crystal & case & method & remark & result \\
\hline
Si-doped antipolar orthorhombic Pbca Hf$_{0.5}$Zr$_{0.5}$O$_{2}$ with 12.5% of the cation sites occupied by Si & σ = 0, single SQS configuration, Hf$_{14}$Zr$_{14}$Si$_{4}$O$_{64}$ & LDA & not checked against measurements & shortest pseudocubic lattice parameter 4.963 Å; intermediate pseudocubic lattice parameter 5.008 Å; length of the longest pseudocubic cell edge 5.148 Å \\
gaseous PhPO3H2 & name: phenylphosphonic acid & binary-encounter-Bethe (BEB) theory on Hartree-Fock orbitals with an ωB97M-V threshold & not checked against measurements & electron-impact ionization rate constant (Maxwellian EEDF, T$_{e}$ = 2 eV) 3.9e-16 m³/s; electron-impact ionization rate constant (Maxwellian EEDF, T$_{e}$ = 3 eV) 3.1e-15 m³/s; electron-impact ionization rate constant (Maxwellian EEDF, T$_{e}$ = 5 eV) 2.1e-14 m³/s; electron-impact ionization rate constant (Maxwellian EEDF, T$_{e}$ = 10 eV) 1.1e-13 m³/s \\